Simulation summary

We ran PBE on Ga2AlPAs2 (space group P3m1) and found that its lattice constant a is 4.005 Å, its lattice constant c is 9.800 Å, its density is 4.237 g/cm³, its mean distance to the nearest neighbour is 2.432 Å, its shortest distance from Ga to its first shell of neighbours is 2.433 Å and its longest distance from Ga to its first shell of neighbours is 2.484 Å. We ran r2SCAN on Na3ScF2Cl4 (space group I4/mmm) and found that its lattice constant a is 8.584 Å, its lattice constant c is 8.087 Å, its density is 1.637 g/cm³ and its mean distance to the nearest neighbour is 2.347 Å. When CuCrO2 (space group C2/m) is calculated with PBEsol, the lattice constant a is 4.931 Å, the lattice constant b is 2.958 Å, the lattice constant c is 5.962 Å, the density is 5.835 g/cm³, the mean distance to the nearest neighbour is 1.872 Å and the β of the conventional cell is 105.1 °. We ran PBE on CoNi3Ge2Si2 (space group Pm) (-0.8% biaxial strain in the (010) plane) and found that its lattice constant a is 5.323 Å, its lattice constant b is 3.327 Å, its lattice constant c is 5.777 Å, its density is 7.083 g/cm³, its mean distance to the nearest neighbour is 2.311 Å and its shortest distance from Si to its first shell of neighbours is 2.266 Å. We ran PBEsol on CdZnW2O8 (space group P2) and found that its lattice constant a is 4.825 Å, its lattice constant b is 5.830 Å, its lattice constant c is 4.984 Å, its density is 7.977 g/cm³, its mean distance to the nearest neighbour is 1.884 Å and its β of the conventional cell is 90.95 °. We ran rev-vdW-DF2 on MoReSe4 (space group P-6m2) and found that its lattice constant a is 3.299 Å, its lattice constant c is 12.88 Å, its density is 8.184 g/cm³ and its mean distance to the nearest neighbour is 2.537 Å. We ran PBE on ScGaN2 (space group P3m1) and found that its lattice constant a is 3.391 Å, its lattice constant c is 5.313 Å, its density is 4.479 g/cm³ and its mean distance to the nearest neighbour is 2.007 Å. When Ti3Nb3Al2C4 (space group P-3m1) (-1% biaxial strain in the (0001) plane) is calculated with r2SCAN, the lattice constant a is 3.066 Å, the lattice constant c is 19.02 Å, the density is 5.622 g/cm³, the mean distance to the nearest neighbour is 2.261 Å, the shortest distance from Al to its first shell of neighbours is 2.881 Å and the longest distance from Al to its first shell of neighbours is 3.066 Å. We ran PBE on CdZn2S3 (space group Imm2) (+0.5% biaxial strain in the (100) plane) and found that its lattice constant a is 3.927 Å, its lattice constant b is 11.94 Å, its lattice constant c is 5.657 Å, its density is 4.248 g/cm³, its mean distance to the nearest neighbour is 2.396 Å and its shortest distance from S to its first shell of neighbours is 2.363 Å. When Mo3ReS5Se3 (space group Pm) (-0.75% biaxial strain in the (001) plane) is calculated with PBE+D3(BJ), the lattice constant a is 5.451 Å, the lattice constant b is 3.140 Å and the density is 6.835 g/cm³. When LiBaAs (space group P-6m2) (-1.2% biaxial strain in the (0001) plane) is calculated with PBE, the lattice constant a is 4.495 Å, the lattice constant c is 4.637 Å, the density is 4.485 g/cm³, the mean distance to the nearest neighbour is 2.890 Å, the shortest distance from Ba to its first shell of neighbours is 3.480 Å and the longest distance from Ba to its first shell of neighbours is 3.480 Å. We ran PBEsol on LiCuB2C2 (space group Imm2) (+0.8% uniaxial strain along [001]) and found that its lattice constant a is 2.761 Å, its lattice constant b is 14.74 Å, its lattice constant c is 4.771 Å, its density is 3.972 g/cm³, its mean distance to the nearest neighbour is 1.755 Å and its shortest distance from B to its first shell of neighbours is 1.586 Å. When Si4Ge3Sn (space group R3m) is calculated with PBE, the lattice constant a is 4.043 Å, the lattice constant c is 39.63 Å, the density is 3.987 g/cm³ and the mean distance to the nearest neighbour is 2.426 Å. When AgBiSe2 (space group P3m1) is calculated with PBE, the lattice constant a is 4.806 Å, the lattice constant c is 6.507 Å, the density is 6.057 g/cm³ and the mean distance to the nearest neighbour is 2.690 Å. When AgBiSe2 (P-3m1) is measured, the density is 7.95 g/cm³ (300 K, X-ray density). We ran PBE on V12Co8In3C6 (space group Fm-3m) and found that its lattice constant a is 10.90 Å. When CdSnPSb (space group R3m) (at 6 GPa) is calculated with PBEsol, the lattice constant a is 4.222 Å, the lattice constant c is 21.09 Å, the density is 5.875 g/cm³, the mean distance to the nearest neighbour is 2.536 Å, the shortest distance from P to its first shell of neighbours is 2.461 Å and the longest distance from P to its first shell of neighbours is 2.579 Å.